NHNH adsorbed on Ru(0001) precovered with 11.8 O per nm² (1.02 nm² cell) was studied in rev-vdW-DF2, where its minimum adsorbate–surface N–Ru distance equals 2.05 Å, its intra-adsorbate N–H bond length equals 1.03 Å and its N–N bond length in the adsorbate equals 1.37 Å. atomic nitrogen on the bare RuAl(110) surface (coverage of 1.00 nm⁻²) was studied in vdW-DF2, where its shortest N-Ru bond length between adsorbate and surface equals 1.91 Å.